TaMoPt4 (space group Pmmm), on the lattice of VMoPt4; v2-sregTM; density of states within about 0.2 eV of the Fermi level 0.547 states/eV per atom
CH₄N₂Se (space group Pnma, no. 62), keeping the CH₄N₂S lattice; mBJ; mean electron effective mass 1.92 electron masses